DFT results

La₃YAl₄ in P4/mmm, No. 123 | DFT (r2SCAN) | mean Bader basin volume (La): 25.4 Å³ | mean Bader basin volume (Y): 17.8 Å³ | mean Bader basin volume (Al): 29.7 Å³
C2H6N8O3Pb in P21/c | r²SCAN+rVV10 | mean Bader basin volume (Pb): 23.2 Å³ | mean Bader basin volume (C): 6.5 Å³ | mean Bader basin volume (O): 18.6 Å³ | mean Bader basin volume (N): 12.8 Å³ | mean Bader basin volume (H): 1.9 Å³
SrRhGa₁₁ in C2/m, No. 12 | DFT (r2SCAN) | mean Bader basin volume (Sr): 19.7 Å³ | mean Bader basin volume (Rh): 19.1 Å³ | mean Bader basin volume (Ga): 18.3 Å³
LaRuGa₂ in Pnma, No. 62 | DFT (r2SCAN) | mean Bader basin volume (La): 22.5 Å³ | mean Bader basin volume (Ru): 21.3 Å³ | mean Bader basin volume (Ga): 17.9 Å³
barium polonide in Fm3̄m, No. 225 | r²SCAN+rVV10 | mean Bader basin volume (Ba): 30.6 Å³ | mean Bader basin volume (Po): 60.7 Å³
La₅Sb₂Te₂ in Cmce, No. 64 | r²SCAN+rVV10 | mean Bader basin volume (La): 26.2 Å³ | mean Bader basin volume (Sb): 38.2 Å³ | mean Bader basin volume (Te): 43.2 Å³
Cs₃Sn₂I₂Cl₅ in I4/mmm, No. 139 | r²SCAN+rVV10 | mean Bader basin volume (Cs): 40.4 Å³ | mean Bader basin volume (Sn): 21.4 Å³ | mean Bader basin volume (I): 59.5 Å³ | mean Bader basin volume (Cl): 33.2 Å³
Ce₂Sm₂C₂I₂Br₃ in C2/m, No. 12 | r²SCAN+rVV10 | mean Bader basin volume (Ce): 21.7 Å³ | mean Bader basin volume (Sm): 19.6 Å³ | mean Bader basin volume (C): 15.3 Å³ | mean Bader basin volume (I): 43.5 Å³ | mean Bader basin volume (Br): 37.0 Å³